Simulation summary

Compound & Space group & Theory & ΔEf [eV atom⁻¹] \\
\hline
HfZr₃N₄ & No. 187 & r2SCAN & -1.89 \\